Calculated properties

phonons alone in PBEsol, with the spins held in order, at 300 K predicts that NiMn3N antiperovskite has an electron-phonon resistivity ρe-ph at room temperature of 179.85 μΩ·cm and a phonon-limited electron mean free path at room temperature of 1.1 nm.
phonons alone in PBEsol, with the spins held in order, at 300 K gives NiMnGe in F-43m an electron-phonon resistivity ρe-ph at room temperature of 11.49 μΩ·cm and a phonon-limited electron mean free path at room temperature of 11.3 nm.